DFT results

KRhSe2O8 [R-3] by r2SCAN meta-GGA => hole mass (in the ab plane) 17 m_e